Task: estimate the a learned potential, on slabs that it relaxed and DFT didn't result for Cs2PbI2Cl2 in I4/mmm.
Answer: mean surface energy of the equilibrium shape, from slabs that a learned potential relaxed and DFT didn't 0.15 J/m², share of the equilibrium shape on its main form of face, from slabs that a learned potential relaxed and DFT didn't 44 %, flatness of the equilibrium shape, from slabs that a learned potential relaxed and DFT didn't 1.42, elongation of the equilibrium shape, from slabs that a learned potential relaxed and DFT didn't 1 and sphericity of the equilibrium shape, from slabs that a learned potential relaxed and DFT didn't 0.83

Q: What does DFT-PBE give for RbLi3Pt6 in P-62m?
A: The density is 10.76 g/cm³, the energy above competing phases is -42 meV/atom, the cohesive energy is 4.36 eV/atom and the states at Fermi level is 0.32 per eV per atom.

Task: estimate the DFT-PBE result for ThFe2Si2 in I4/mmm (nonmagnetic calculation).
Answer: volume 16 Å³ per atom

Q: What does r²SCAN+rVV10 give for Cu3NbTe2S2 in Cmm2?
A: The energy of formation is -0.5 eV per atom.

Q: What does DFT-r2SCAN give for Sr2MgF6 in C2/c?
A: The density is 3.85 g/cm³ and the cohesive energy is 5.18 eV/atom.

Q: What does DFT-HSE06 give for RbPrS2 in R-3m (remark: 4f levels left out)?
A: The computed least direct gap is 3.50 eV.

Task: estimate the DFT-r2SCAN result for AcAlGe(112) surface in Imma.
Answer: work function 3.6 eV

Task: estimate the DFT-PBEsol result for Ga3InAs2Sb2 under −2% strain.
Answer: energy above the binaries 53.0 meV per atom

Q: What does DFT-r2SCAN give for SmVB4 in Pbam?
A: The energy of formation is -0.7 eV per atom.

Q: What does VASP (PBE, half hole) give for the Cl–Si–Si–NH2 surface dimer under −1% strain?
A: The N 1s shift is -0.28 eV.

Task: estimate the HSE (32% exact exchange) result for C in Al18Ga28In2N48 at −2% strain.
Answer: energy over the unstrained binaries 75 meV per cation

Task: estimate the DFT-r2SCAN result for Y2Ru2Al(001) surface in I4/mmm.
Answer: surface energy 0.7 J/m²

Task: estimate the DFT-r2SCAN result for IrPtBe2 in Fm-3m.
Answer: energy of formation -0.7 eV per atom

Task: estimate the DFT-r2SCAN result for TiCuGe2 in P-3m1.
Answer: net moment 0.0 μB per atom

Task: estimate the DFT-r2SCAN result for ZrIrSi in Pnma.
Answer: net moment 0.0 μB per atom

Q: What does DFT-r2SCAN give for PrAlGe(112) surface in I41md?
A: The surface energy is 1.0 J/m².